1. hydroxylated monoclinic HfO2(001) slab carrying 7.6 bridging OH groups per square nanometer, band of the Mo-O stretch of O bonded to Mo (one mode per cell) at the reacting site after the step O-H* + O-MoO2Cl* → (O)2MoO2* + HCl (earlier: MoO2Cl2 binds at O-H and loses Cl as HCl), supercell cross-section 1.1 nm²: rev-vdW-DF2 (remark: not checked against measurements; the product may have lower forms) IR intensity per cell with the field normal to the surface 100 km/mol
2. clean Al(111), ordered monolayer of the phosphonic acid C4H11O3P (R-PO(OH)2 → RPO3* + H2, R = butyl), grafting density 4.84 molecules/nm², 1 per simulation cell: optB88-vdW on rev-vdW-DF2 geometries (remark: not checked against measurements; noisy by about 0.05 eV) work function Φ of the uncoated substrate 4.26 eV